Simulation summary

ScTi4In5 [P4/mmm, No. 123]
functional: PBEsol
ΔE_f: -0.3 eV/atom